Computed values

1. Cu2O(100) (native Cu oxide model, 5.6 bridging OH/nm²) vs. a-SiO2 (4.1 OH/nm²), initial uptake of HfCl4 after the inhibitor trimethoxy(propyl)silane (100 Pa; a full layer wherever it stays), precursor partial pressure 10 Pa: transition-state theory on r2SCAN+rVV10 (no better than guessing on published processes) (remark: this method missed its lab check on sticking probabilities; first steps on ideal surfaces, not a film's selectivity; one patch of a glass that a learned potential made; the slab has a lower form; this approach missed its lab check on selectivity) log10 of the uptake rate on oxidised Cu over that on SiO2 at 150 °C 0.0, log10 of the uptake rate on oxidised Cu over that on SiO2 at 250 °C 0.0, log10 of the uptake rate on oxidised Cu over that on SiO2 at 350 °C 0.0